C$_{69}$H$_{31}$ glass (1.988 g/cc) by r²SCAN+rVV10 (remark: a learned potential made the glass) => Young's modulus 166 GPa, mean coordination 3.23, mean bond length 1.437 Å, formation energy 0.235 eV/atom, pressure 7.1 GPa